Compound & System & Method & Remark & Distance from the attacked B to the leaving N [Å] & Distance from the attacked B to the molecule's Br [Å] & Distance from the molecule's Br to the transferred H [Å] & Distance from the leaving N to the transferred H [Å] \\
\hline
a-SiBCN (8 at.% H, Si28B24N54C8H10 supercell) & reaction B-N + HBr → B-Br + H-N of one molecule with one B-N bond, at one 1.44 Å bond picked as typical, with the attacked B bonded to 2 N and 1 C, and the leaving N to 1 H and 2 B at angles of 104° and 114° to the bond, in the product & r2SCAN+rVV10 & the glass is a bond-switching model; the molecule splits at another bond first & 4.25 & 1.98 & 4.90 & 1.01 \\